| Compound | Symmetry | Case | Method | Remark | Result |
|---|---|---|---|---|---|
| InGaZnO₄ (IGZO) | P2/m | Ag replacing Ga, Ga and Zn ordered in rows, charge +1, spin 1/2, about Cs symmetry, nucleus: O with 1 Ag at 1.97 Å and 3 In at 2.23 to 2.37 Å, 3.09 Å from the atom with the most spin | HSE06 hybrid DFT | - | isotropic part of the ¹⁷O hyperfine tensor -3.37 MHz; ¹⁷O anisotropic hfi parameter (A∥ − a)/2 -5.28 MHz; ¹⁷O NQCC -8.04 MHz; η 0.02; integrated spin magnetization in the atom's Voronoi volume 0.003 electrons; atomic p spin population ρ_p (PAW sphere) 0.005 electrons |
| m-hafnia | - | pair made of F at an interstitial site and H at an interstitial site, charge -1, spin 1/2, about C1 symmetry, nucleus: O with 4 Hf at 2.14 to 2.27 Å, 2.15 Å from the atom with the most spin | PBEsol on HSE06 geometries | this charge is never the stable one | isotropic part of the ¹⁷O hyperfine tensor 0.34 MHz; ¹⁷O anisotropic hfi parameter (A∥ − a)/2 -5.64 MHz; ¹⁷O NQCC 0.29 MHz; integrated spin magnetization in the atom's Voronoi volume 0.070 electrons |
| alpha-Al2O3 | R-3c | La on Al's site, charge +1, spin 1/2, about C1 symmetry, nucleus: O with 3 Al at 1.86 to 1.95 Å, 1 O at 2.08 Å and 1 La at 2.22 Å, 2.08 Å from the atom with the most spin | HSE06 hybrid DFT | - | isotropic part of the ¹⁷O hyperfine tensor -75.7 MHz; ¹⁷O anisotropic hfi parameter (A∥ − a)/2 -65.3 MHz; ¹⁷O NQCC -5.72 MHz; η 0.31; integrated spin magnetization in the atom's Voronoi volume 0.379 electrons; PAW-sphere s spin population of the atom 0.012 electrons |
| tetragonal STO | - | Al replacing Ti, charge +1, spin 1, about C1 symmetry, nucleus: O with 1 Al at 1.94 Å, 1 Ti at 2.15 Å and 3 Sr at 2.75 to 2.82 Å, with the most spin, mean of 2 alike | HSE06 hybrid DFT | some of the distortion may be the host's own | isotropic part of the ¹⁷O hyperfine tensor -19.5 MHz; ¹⁷O anisotropic hfi parameter (A∥ − a)/2 -54.5 MHz; ¹⁷O NQCC -13.0 MHz; η 0.29; integrated spin magnetization in the atom's Voronoi volume 0.722 electrons; PAW-sphere s spin population of the atom 0.010 electrons |